DFT results

V2CSn MAX phase was studied in DFT-PBEsol, where its density of electronic states g(E) within roughly 0.2 eV on either side of the Fermi level equals 0.738 states/eV per atom. cubic SnTi3 (space group Pm-3m, #221) (-0.8% isotropic strain within the (001) plane) was studied in DFT-PBEsol, where its density of electronic states g(E) within roughly 0.2 eV on either side of the Fermi level equals 1.457 states/eV per atom, its mean magnitude of the group velocity on the Fermi surface equals 2.015 10⁵ m/s, its E(ε) − E(0) equals 0.327 meV/atom and its average in-plane normal stress (+ tensile, − compressive) equals -0.312 GPa. Within DFT-HSE06, tetragonal SnAgCu (space group P4/nmm, #129) is found to have a density of electronic states g(E) within roughly 0.2 eV on either side of the Fermi level of 0.335 states/eV per atom. Within OFR2, orthorhombic NbHfN2 (space group Pmmn, #59) is found to have a density of electronic states g(E) within roughly 0.2 eV on either side of the Fermi level of 0.329 states/eV per atom. Within r2SCAN+D3(BJ)-ATM, Ti3Ir2CuGaAl2 (space group Amm2) is found to have a density of electronic states g(E) within roughly 0.2 eV on either side of the Fermi level of 0.410 states/eV per atom. Within DFT-PBEsol, Ta2IrPtCu2Al2 (space group P-4m2) (on the lattice of Zr2IrPtCu2Al2) is found to have a density of electronic states g(E) within roughly 0.2 eV on either side of the Fermi level of 0.409 states/eV per atom. tetragonal Ru5Ag2 (space group I4/mmm, #139) was studied in rMS-RPBEl, where its density of electronic states g(E) within roughly 0.2 eV on either side of the Fermi level equals 0.998 states/eV per atom. Within DFT (LDA), trigonal Re3Se4Te2 (space group P-3m1, #164) is found to have a density of electronic states g(E) within roughly 0.2 eV on either side of the Fermi level of 0.760 states/eV per atom.